monoclinic HfO2(001) after fluorination, with 7.6 F atoms/nm² in bridge sites, Cl atom (bonded to Ti, and to Hf of the surface; one of 2 alike) of intact adsorbed TiCl4, adsorbed at a surface density of 0.95 × 10¹⁴ per cm² / r2SCAN on r2SCAN+rVV10 geometries (remark: one of several forms of this termination; the surface is metastable, as it has a lower form) / ground-state Bader charge of Cl -0.60 e / final-state Bader charge of Cl, including the core-hole charge 0.05 e / Bader electrons gained by the adsorbate upon core-hole creation (overestimates the charge transfer) 0.18